[PBEsol on r²SCAN+rVV10 geometries] a free-standing (101) film of 6 cation layers cut from tetragonal (P42/nmc) ZrO2, indexed on a 3.6 × 3.6 × 5.2 Å cell, with 2 H2O taken up on each face, doped with 1 Al for Zr and 1 interstitial H per 45 Å² cell, dopants in the second cation layer (remark: the same calculation in r2SCAN+rVV10 missed its lab check; the doped film is only metastable with the dopants in the middle): segregation energy from the film's middle (negative if favorable) = -0.627 eV per Al